Simulation summary

Calculations on a (100)-oriented surface of Y2Sc2AlN5 [No. 12] (thickness t = 9.4 Å) with r²SCAN yield an average nearest-neighbour interatomic distance of 2.098 Å, a film thickness (nucleus to nucleus) of 8.121 Å and a minimum atomic pair distance r_min of 1.860 Å.